Simulation summary

With harmonic transition-state theory on rev-vdW-DF2, we obtain for the reaction of adsorbed TiBr with adsorbed H to give adsorbed Ti and adsorbed HBr on the Al-terminated (110) surface of Al3Ti (remark: this method missed its lab check on barriers; the program warned about an electronic state; a lower minimum lies just before the saddle; the saddle is mainly another motion than the bond's breaking) a log₁₀(k_1/s⁻¹), forward step, per site with θ = 1 for each adsorbed reactant, T = 200 °C of -11.9, a log₁₀(k_1/s⁻¹), forward step, per site with θ = 1 for each adsorbed reactant, T = 300 °C of -7.4 and a log₁₀(k_1/s⁻¹), forward step, per site with θ = 1 for each adsorbed reactant, T = 400 °C of -4.2. Calculations on the reaction CN* → C* + N* on Mo/N-terminated β-Mo2N(001) with harmonic transition-state theory on optB88-vdW//rev-vdW-DF2 (remark: the same calculation in rev-vdW-DF2 missed its lab check on barriers; a lower path, on which other bonds change too, may exist) yield a log10 of the forward rate constant in s⁻¹ at 200 °C of -7.0, a log10 of the forward rate constant in s⁻¹ at 300 °C of -3.5, a log10 of the forward rate constant in s⁻¹ at 400 °C of -1.0 and a log10(k_rev/s⁻¹) at 300 °C, per site at unit coverages of -12.0. With harmonic transition-state theory on optB88-vdW//rev-vdW-DF2, we obtain for the bond scission of adsorbed Al(CH3)2Cl2 that gives Al(CH3)Cl2* and CH3* on the Al-terminated (110) surface of Al3Ta (remark: the same calculation in rev-vdW-DF2 missed its lab check on barriers; a lower path, on which other bonds change too, may exist) a log10 of the forward rate constant in s⁻¹ at 200 °C of 1.5, a log10 of the forward rate constant in s⁻¹ at 300 °C of 3.6, a log10 of the forward rate constant in s⁻¹ at 400 °C of 5.0 and a log10(k_rev/s⁻¹) at 300 °C, per site at unit coverages of 0.3. With harmonic transition-state theory on rev-vdW-DF2, we obtain for SiCl3CH3(ads) → SiCl2CH3(ads) + Cl(ads) on the Mo(110) surface (remark: this method missed its lab check on barriers; the saddle is mainly another motion than the bond's breaking) a log10 of the forward rate constant in s⁻¹ at 200 °C of 10.0, a log10 of the forward rate constant in s⁻¹ at 300 °C of 10.3, a log10 of the forward rate constant in s⁻¹ at 400 °C of 10.6, a log10(k_rev/s⁻¹) at 300 °C, per site at unit coverages of -11.7 and a log10 of the reaction probability per incident gas molecule at 300 °C of -0.4. With harmonic transition-state theory on rev-vdW-DF2, we obtain for the reaction H2O* + Cl* → HCl* + OH* on Al/Ir-terminated IrAl(110) (remark: this method missed its lab check on barriers; no saddle, and the path may rise further) a log₁₀(k_1/s⁻¹), forward step, per site with θ = 1 for each adsorbed reactant, T = 200 °C of 3.2, a log₁₀(k_1/s⁻¹), forward step, per site with θ = 1 for each adsorbed reactant, T = 300 °C of 4.7, a log₁₀(k_1/s⁻¹), forward step, per site with θ = 1 for each adsorbed reactant, T = 400 °C of 5.7 and a log10(k_rev/s⁻¹) at 300 °C, per site at unit coverages of 10.2. Calculations on SiH3CH3_ad → SiH2CH3_ad + H_ad on the (010) facet of ScSi terminated by both Sc and Si (axis lengths c < a < b) with harmonic transition-state theory on r2SCAN+rVV10//rev-vdW-DF2 (remark: the same calculation in rev-vdW-DF2 missed its lab check on barriers) yield a log10 of the forward rate constant in s⁻¹ at 200 °C of 11.0, a log10 of the forward rate constant in s⁻¹ at 300 °C of 11.3, a log10 of the forward rate constant in s⁻¹ at 400 °C of 11.6 and a log10 of the reaction probability per incident gas molecule at 300 °C of 0.0. With harmonic transition-state theory on optB88-vdW//rev-vdW-DF2, we obtain for the reaction CoCp2* + O* → Co(cyclo[CCHCHCHCH])(Cp)* + OH* on Co(0001) (remark: the same calculation in rev-vdW-DF2 missed its lab check on barriers) a log₁₀(k_1/s⁻¹), forward step, per site with θ = 1 for each adsorbed reactant, T = 200 °C of 4.1, a log₁₀(k_1/s⁻¹), forward step, per site with θ = 1 for each adsorbed reactant, T = 300 °C of 5.6, a log₁₀(k_1/s⁻¹), forward step, per site with θ = 1 for each adsorbed reactant, T = 400 °C of 6.6 and a log10(k_rev/s⁻¹) at 300 °C, per site at unit coverages of -4.7. With harmonic transition-state theory on RPBE//rev-vdW-DF2, we obtain for H2(a) → 2 H(a), CoSi(100), Co/Si termination a log10 of the forward rate constant in s⁻¹ at 200 °C of 9.1, a log10 of the forward rate constant in s⁻¹ at 300 °C of 9.8, a log10 of the forward rate constant in s⁻¹ at 400 °C of 10.4, a log10(k_rev/s⁻¹) at 300 °C, per site at unit coverages of 11.6 and a log10 of the reaction probability per incident gas molecule at 300 °C of -1.6.